Calculated properties

| Crystal | Space group | Case | Method | Remark | Net moment [μB/atom] | measured |
|---|---|---|---|---|---|---|
| MgFeO3 | R-3 | - | LAK | - | 0.40 | - |
| iron monotelluride | - | freestanding sheet, constrained to the FeSe lattice | r2SCAN meta-GGA | - | 1.26 | - |
| nickel monoxide | - | freestanding sheet, biaxially strained in plane by -2% | DFT (PBE) | doubtful | 0.47 | - |
| orthorhombic FeSe | Cmme | -0.75% biaxial strain in the (001) plane | DFT-LDA | - | 0.00 | - |
| MnFeF4 | - | freestanding sheet | DFT (PBE) | - | 1.50 | - |
| rhombohedral manganese monoxide | R-3m, no. 166 | - | WC+U | - | 0.00 | - |
| trigonal CoCu2 | P-3m1, no. 164 | pressure: 4 GPa | WC | - | 0.48 | - |
| rhombohedral BaCo2AsPO8 | R3, no. 146 | -2% biaxial strain parallel to (0001) | DFT-LDA | - | 0.46 | - |
| rhombohedral MgNiO2 | R-3m, no. 166 | - | WC | - | 0.50 | - |
| rhombohedral TiBiFe2O6 | R3, no. 146 | ε_biax = -3% in the (11-20) plane, all other strains zero | DFT (PBEsol) | - | 0.00 | - |
| cubic tetrairon mononitride | Pm-3m, no. 221 | +0.5% strain applied along the [001] axis | revPBE | - | 1.77 | unstrained Fe4N (γ', Pm-3m): saturation moment per atom = 1.8 μB (0 K) |
| tetragonal VTaO4 | I4_1md, no. 109 | -1% biaxial strain parallel to (001) | DFT (PBEsol) | - | 0.33 | - |
| Sr2OsGaO6 | Fm-3m | - | DFT (PBEsol) | not the ground state | 0.28 | - |
| tetragonal Sn2HfRuO6 | I4/m, no. 87 | - | DFT (PBEsol) | - | 0.20 | - |
| monoclinic Nb4VN5 | C2/m, no. 12 | - | DFT (PBEsol) | not the ground state | 0.00 | - |
| monoclinic Fe2Co3PtNi6 | Pm, no. 6 | -1% biaxial strain parallel to (010) | optB88-vdW | - | 1.17 | - |
| orthorhombic Mn2GaSi | Pmn2_1, no. 31 | AFM stacking of FM (100) layers | DFT (PBE) | - | 0.00 | - |
| VTe2 | - | sheet, on the lattice of MoTe2 | RPBE | - | 0.33 | - |
| NaLiV4O8 | F-43m | on the lattice of NaLiTi4O8 | AM05 | - | 0.42 | - |
| orthorhombic Co3Au3Al2 | Fmmm, no. 69 | - | DFT (PBEsol) | - | 0.32 | - |
| cubic GaNi3 | Pm-3m, no. 221 | - | DFT (PBEsol) | - | 0.19 | GaNi3 (Pm-3m): saturation moment per atom = 0.122 μB (doped with 1 at.% Fe; printed per Fe atom, magnetization) |
| Sc2MnS4Cl2 | I4/mmm | - | PW91 | - | 0.33 | - |
| orthorhombic Lu2CrMn3 | Cmcm, no. 63 | - | DFT (PBE) | - | 0.00 | - |
| orthorhombic ZrTi2TaVN5 | Imm2, no. 44 | -1.5% strain applied along the [001] axis | DFT (PBE) | - | 0.13 | - |
| rhombohedral Ru2CoNi | R-3m, no. 166 | - | DFT (PBEsol) | - | 0.23 | - |
| hexagonal Mn2AlAs3 | P-6m2, no. 187 | - | DFT (PBE) | - | 0.98 | - |
| tetragonal NaMnBi | P4/nmm, no. 129 | +0.75% biaxial strain parallel to (110) | r2SCAN meta-GGA | - | 0.00 | - |
| orthorhombic lanthanum orthoferrite | Pnma, no. 62 | - | DFT (PBEsol) | - | 0.58 | saturation moment per atom = 0.0088 μB (orthorhombic perovskite, single crystal, in a saturating field, weak ferromagnetic moment of canted antiferromagnet, bulk) |
| cubic Pt2ReGa | Fm-3m, no. 225 | constrained to the Pt2MnGa lattice | DFT (PBEsol) | - | 0.00 | - |
| cubic Fe2CoNi | Fm-3m, no. 225 | pressure: 6 GPa | DFT (PBEsol) | - | 1.96 | - |
| orthorhombic FePdB2 | Amm2, no. 38 | +2.4% biaxial strain parallel to (001) | DFT (PBEsol) | - | 0.35 | - |
| rhombohedral CoNi2Cu2 | R3m, no. 160 | pressure: 15 GPa | DFT (PBEsol) | - | 0.42 | - |